First-principles data

hexagonal Cu2 Ga2 Hf1 Zr1 (P6̄m2), -1% uniaxial strain along [0001]
functional: optB88-vdW
density of states within about 0.4 eV of the Fermi level: 0.673 states/eV per atom

orthorhombic Co1 Fe1 Ni1 Pd1 (Pmmm), at 3 GPa
functional: PBEsol
remark: doubtful: the run may have ended in a false, metastable or unconverged electronic or spin state
density of states within about 0.4 eV of the Fermi level: 1.351 states/eV per atom
spin polarisation near the Fermi level: -26.57 %
largest spin moment on one atom: 2.849 μB

tetragonal Cl5 Cs1 F1 Tc1 Tl1 (P4mm)
functional: HSE06
remark: doubtful: the cells may be in different spin or electronic states, so their differences needn't come from the stated change
density of states within about 0.4 eV of the Fermi level: 0.347 states/eV per atom

orthorhombic C1 S2 Sc4 Se1 (F222)
functional: r2SCAN+D3(BJ)-ATM
density of states within about 0.4 eV of the Fermi level: 0.357 states/eV per atom
energy relative to the I4/mmm order: 18.58 meV/atom

orthorhombic O8 V1 W3 (Immm)
functional: r2SCAN
density of states within about 0.4 eV of the Fermi level: 0.333 states/eV per atom
spin polarisation near the Fermi level: -17.97 %
largest spin moment on one atom: 1.560 μB

La6Co2Pd (P-31m), P-31m order with 33% unlike pairs
functional: HSE06
density of states within about 0.4 eV of the Fermi level: 0.844 states/eV per atom

tetragonal Au3 Cu1 Ge8 Hf4 (I4̄2m)
functional: PBEsol
density of states within about 0.4 eV of the Fermi level: 0.390 states/eV per atom

trigonal F2 O6 P2 V1 (P3̄)
functional: r2SCAN+D3(BJ)
density of states within about 0.4 eV of the Fermi level: 0.224 states/eV per atom
spin polarisation near the Fermi level: 100 %
largest spin moment on one atom: 1.063 μB

orthorhombic Co3 Cu1 Zr8 (C222), +1% biaxial strain in the (010) plane
functional: vdW-DF2
density of states within about 0.4 eV of the Fermi level: 1.362 states/eV per atom
energy relative to the unstrained cell: 0.950 meV/atom
mean in-plane stress, positive in tension: 0.860 GPa

tetragonal Ga3 Mo1 Zr4 (I4/mcm), at 8 GPa
functional: r2SCAN+SOC
density of states within about 0.4 eV of the Fermi level: 0.827 states/eV per atom

hexagonal Cd1 Cu3 Ga1 Mg1 (P6₃mc)
functional: PBEsol+D3
density of states within about 0.4 eV of the Fermi level: 0.200 states/eV per atom

orthorhombic Ag1 Ti1 (Imma)
functional: PBEsol
density of states within about 0.4 eV of the Fermi level: 1.362 states/eV per atom
spin polarisation near the Fermi level: -0.34 %
largest spin moment on one atom: 0.394 μB
energy relative to the R-3m order: 7.930 meV/atom

rhombohedral Se8 Ti3 Zr1 (R3̄m)
functional: N12
density of states within about 0.4 eV of the Fermi level: 0.321 states/eV per atom

MoWTl2O8 (Cmmm)
functional: r2SCAN
density of states within about 0.4 eV of the Fermi level: 0.293 states/eV per atom
energy relative to the Immm order: 2.920 meV/atom

hexagonal Au9 In1 Sn2 (P6̄m2), -3% biaxial strain in the (0001) plane
functional: PBEsol
density of states within about 0.4 eV of the Fermi level: 0.317 states/eV per atom
mean in-plane stress, positive in tension: 0.113 GPa

monoclinic S6 Se1 Ta2 Te1 Zr2 (Cm), on the lattice of Ta2Pt2S6TeSe
functional: HSE06
density of states within about 0.4 eV of the Fermi level: 0.304 states/eV per atom